{"compound": "Ca4BiSbO", "space_group": "Cmcm", "method": "DFT (r2SCAN)", "mean Bi–neighbor distance (9 nearest neighbors) [angstrom]": 3.323}